First-principles data

Task: estimate the r2SCAN result for PbMg2O4 [Pnma].
Answer: magnetic moment per atom 0.00 Bohr magnetons per atom

Task: estimate the HSE06 result for CsY2CuTa4O14 [P21/c].
Answer: E_form -2.93 eV atom⁻¹